According to r²SCAN, monoclinic TiRh2Al5 (Cm) (+1.6% [001] uniaxial strain, lateral dimensions fixed) has a density of states within about 0.2 eV of the Fermi energy of 0.490 states/eV per atom, a strain energy per atom of 2.829 meV per atom and an applied uniaxial stress (σ > 0 for tension) of 3.692 GPa.
At the HSE level, hexagonal Ti2MoRuN4 (P-6m2) shows a calculated electronic band gap of 0.00 eV.
At the TASK level, He (Im-3m) (at 2 GPa) shows a CBM effective mass of 0.96 mₑ.
According to PET-MAD-S 1.6 (machine-learned potential), monoclinic RbZn2Cl5 (C2) (remark: without LO-TO splitting) has a highest optical phonon frequency at Γ of 346 cm⁻¹.
At the GAM level, rhombohedral TiAlBr6 (R-3) shows a calculated electronic band gap of 0.00 eV.
According to GGA-PBEsol, CaMg2Ge2 (I4/mmm) has a softest optical mode frequency at q = 0 (negative if unstable) of 82.95 cm⁻¹.
According to PBEsol+DMFT, hexagonal CrFe3 (P6_3/mmc) has a highest long-lived on-site d-electron moment in the paramagnetic (PM) phase of 0.351 Bohr magnetons, a maximum equal-time d-shell moment of 2.000 Bohr magnetons and a m*/m_band of 1.500.
According to GGA-PBEsol, SrCa3Pt2Pd (R-3m) (R-3m order with 50% unlike pairs) has a density of states within about 0.4 eV of the Fermi energy of 0.314 states/eV per atom and a relative energy vs. the R3m ordering with 50% heteroatomic pairs of 0.243 meV per atom.